Crystal & Space group & Functional & Remark & E$_{form}$ [eV per atom] & experiment \\
\hline
ZnHg$_2$BeSeTe$_3$ & Pm & SCAN+rVV10 & - & -0.31 & - \\
Cd2HgTe3 & Cmc21 & vdW-DF-cx & doubtful: it includes the strain energy of another functional's geometry & -0.25 & - \\
PdY$_2$Ge & Amm2 & DFT-HSE06 & doubtful: it includes the strain energy of another functional's geometry & -1.05 & - \\
AlVTa$_2$Nb$_2$ & C2/m & DFT-r2SCAN & - & -0.04 & - \\
two-layer pseudowollastonite (monocalcium silicate) & C2/c & OFR2 & doubtful: it includes the strain energy of another functional's geometry & -3.02 & formation enthalpy = -389.2 kcal/mol (pseudowollastonite, 298 K) \\
Pt$_8$Hf & I4/mmm & DFT-r2SCAN & - & -0.56 & - \\
Al$_2$Ag$_3$Au$_8$ & Cmmm & DFT-PBEsol & - & -0.13 & - \\
Y$_2$C$_3$N$_6$ & C2/m & DFT-HSE06 & - & -0.85 & - \\
GaRuNi$_3$Y$_4$ & Cm & MACE-MPA-0 (machine-learned potential) & - & -0.49 & - \\
ordered Zn$_{0.4}$Cd$_{0.6}$Se$_{0.1}$S$_{0.1}$Te$_{0.8}$ & P1 & DFT-PBEsol & - & -0.42 & - \\
Ba4SrZn5 & P4/mmm & PET-OMAD-S (machine-learned potential) & - & -0.12 & - \\
V$_3$NbO$_8$ & C2/m & DFT-r2SCAN & - & -2.65 & - \\